Formula; Space group; Method; Result
B7NP6; I-4m2; DFT-HSE06; V/N 10.7 A^3/atom
KNa2AuS2; Pnnm, orthorhombic; N12; E_f -0.78 eV atom⁻¹